Computed values

A substitutional Na impurity at the Ba site (NaBa) in EuGe2-type barium disilicide (5.56% Na doping) was studied in AM05, where its average DOS within approximately ±0.4 eV of the Fermi level equals 0.325 states/eV per atom.